Computed values

We ran HLE17 on a Ta-on-Zr substitution in tetragonal Zr-V-Ga compound ZrV2Ga4 [#139] (1/4 substitution) and found that its density of states within about 0.4 eV of the Fermi energy is 0.571 states/eV per atom.

When orthorhombic ordered W0.5Mo0.5Rh [#25] is calculated with DFT (PBEsol), the density of states within about 0.4 eV of the Fermi energy is 0.765 states/eV per atom.

When a neutral Ir antisite on the Zr site in tetragonal Zr-Ta-Ir compound ZrTaIr6 [#123] (32 atoms per supercell) is calculated with r2SCAN+SOC, the density of states within about 0.4 eV of the Fermi energy is 0.593 states/eV per atom.

We ran r2SCAN+SOC on the neutral Ag vacancy (12-fold site) in monoclinic Ag-Sn compound Ag6Sn5 [#12] (33 atoms per supercell) and found that its density of states within about 0.4 eV of the Fermi energy is 0.348 states/eV per atom.

We ran HSE06 hybrid DFT on a neutral Au-on-Al antisite in AuAg4Al [Cmmm] (36-atom cell) and found that its density of states within about 0.4 eV of the Fermi energy is 0.251 states/eV per atom.

When the neutral Ca vacancy in tetragonal calcium platinum palladium germanide Ca2Pt3PdGe4 [#115] (30 atoms per supercell) is calculated with HSE06 hybrid DFT, the density of states within about 0.4 eV of the Fermi energy is 0.392 states/eV per atom.

When a neutral Zn-on-Y antisite in YZnGa2 [P4/mmm] (32-atom cell) is calculated with v2-sregTM, the density of states within about 0.4 eV of the Fermi energy is 0.393 states/eV per atom.

We ran DFT-LDA on a Be-on-Sn substitution in cubic Ir-Sn compound IrSn2 [#225] (6.25% Be-doped) and found that its density of states within about 0.4 eV of the Fermi energy is 0.489 states/eV per atom.

When I substituting for Te (site 2 of 5) in Pt4S3Te5 [P3m1] (1 in 20) is calculated with r2SCAN+rVV10, the density of states within about 0.4 eV of the Fermi energy is 0.333 states/eV per atom.

We ran optB88-vdW on a neutral Se-on-B antisite in Y5BSe4 [I4/m] (40-atom cell) and found that its density of states within about 0.4 eV of the Fermi energy is 0.382 states/eV per atom.

We ran EV93 on a neutral Sn vacancy (14-fold site) in Nb4Sn3 [I4/mmm] (35-atom cell) and found that its density of states within about 0.4 eV of the Fermi energy is 0.638 states/eV per atom.

When a Ni-on-Cu substitution in tetragonal V-Cu-Al compound V2CuAl [#123] (1/8 substitution) is calculated with r2SCAN meta-GGA, the density of states within about 0.4 eV of the Fermi energy is 0.828 states/eV per atom.

When an As-on-S substitution (site 4 of 4) in rhombohedral tantalum tungsten sulfide TaWS4 [#160] (1/16 substitution) is calculated with DFT-LDA, the density of states within about 0.4 eV of the Fermi energy is 0.364 states/eV per atom.

We ran DFT (PBEsol) on trigonal Ti-Pd-Cu compound TiPd7Cu4 [#164] and found that its density of states within about 0.4 eV of the Fermi energy is 0.669 states/eV per atom, its second-order elastic constant C11 is 282.8 GPa, its second-order elastic constant C12 is 157.1 GPa, its second-order elastic constant C13 is 115.7 GPa, its second-order elastic constant C33 is 327.9 GPa and its second-order elastic constant C44 is 24.88 GPa.

We ran HSE06 hybrid DFT on a Cu-on-Ir substitution in rhombohedral W-Mo-Ru-Ir compound W3Mo3RuIr [#146] (1/4 substitution) and found that its density of states within about 0.4 eV of the Fermi energy is 0.746 states/eV per atom.

When a C-on-B substitution in tetragonal magnesium chromium rhodium boride Mg2CrRh5B2 [#127] (1/8 substitution) is calculated with r2SCAN meta-GGA (remark: not the ground state), the density of states within about 0.4 eV of the Fermi energy is 0.457 states/eV per atom, the DOS spin polarization near EF is 39.81 %, the net magnetic moment of the simulation cell (spin only) is 10.56 Bohr magnetons and the highest spin magnetic moment among all atomic sites is 2.854 Bohr magnetons.

We ran r2SCAN+rVV10 on a P-on-Ge substitution in hexagonal Sc2GeTe [#194] (1/8 substitution) and found that its density of states within about 0.4 eV of the Fermi energy is 0.261 states/eV per atom.

We ran DFT (PBEsol) on 6H-BaFeO3 [#194] and found that its density of states within about 0.4 eV of the Fermi energy is 0.258 states/eV per atom, its DOS spin polarization near EF is -55.92 % and its highest spin magnetic moment among all atomic sites is 3.419 Bohr magnetons.

When a Si-on-Ge substitution (site 2 of 3) in orthorhombic yttrium silver nickel germanide Y2AgNi3Ge4 [#21] (1/12 substitution) is calculated with r2SCAN meta-GGA, the density of states within about 0.4 eV of the Fermi energy is 0.432 states/eV per atom.

We ran DFT (PBEsol) on a Ga-on-Pd substitution in tetragonal titanium palladium silicide TiPdSi2 [#123] (12.5% Ga-doped) and found that its density of states within about 0.4 eV of the Fermi energy is 0.496 states/eV per atom.

We ran r2SCAN-L on a Sb-on-S substitution (site 4 of 7) in monoclinic NbW3S7Se [#8] (1/14 substitution) and found that its density of states within about 0.4 eV of the Fermi energy is 0.288 states/eV per atom.

When NiPd5Si3 [Amm2] is calculated with HSEsol, the density of states within about 0.4 eV of the Fermi energy is 0.168 states/eV per atom.

We ran vdW-DF-C09 on an Ag-on-Sn substitution in NiAs-type SnCu (1/16 substitution) and found that its density of states within about 0.4 eV of the Fermi energy is 0.323 states/eV per atom.

We ran OFR2 on In substituting for Al in Ni4AlGe [Pmc21] (1 in 4) and found that its density of states within about 0.4 eV of the Fermi energy is 0.556 states/eV per atom.

When Zr2PtPd5 [Pbam] is calculated with r2SCAN meta-GGA, the density of states within about 0.4 eV of the Fermi energy is 0.610 states/eV per atom.

We ran HSE06 hybrid DFT on a Zn-on-Al substitution (12-fold site) in G-phase Ti6Ni7Al16 (1/16 substitution) and found that its density of states within about 0.4 eV of the Fermi energy is 0.263 states/eV per atom.

We ran v2-sregTM on a Sc-on-Zr substitution in rhombohedral calcium zirconium phosphide CaZrP2 [#166] (1/7 substitution) and found that its density of states within about 0.4 eV of the Fermi energy is 0.196 states/eV per atom.

We ran PBEsol+SOC on B2 nickel monoaluminide [#221] and found that its density of states within about 0.4 eV of the Fermi energy is 0.444 states/eV per atom.

We ran r2SCAN meta-GGA on an Al-on-Sn substitution (site 1 of 4) in orthorhombic Ba-Ga-Sn compound Ba2Ga3Sn5 [#21] (1/15 substitution) and found that its density of states within about 0.4 eV of the Fermi energy is 0.393 states/eV per atom.

When a neutral Ir-on-Rh antisite in IrRh [Pmmn] (32-atom cell) is calculated with DFT (PBEsol), the density of states within about 0.4 eV of the Fermi energy is 1.067 states/eV per atom.

When a Ge-on-Si substitution in monoclinic Y2Cr2CSi2 [#12] (1/8 substitution) is calculated with HSEsol, the density of states within about 0.4 eV of the Fermi energy is 0.267 states/eV per atom.

We ran r2SCAN meta-GGA on a Pb-on-Al substitution (next to 2 Al and 10 Ni) in orthorhombic Ni-Al compound Ni13Al3 [#38] (1/6 substitution) and found that its density of states within about 0.4 eV of the Fermi energy is 1.044 states/eV per atom, its DOS spin polarization near EF is -55.09 %, its net magnetic moment of the simulation cell (spin only) is 11.85 Bohr magnetons and its highest spin magnetic moment among all atomic sites is 0.606 Bohr magnetons.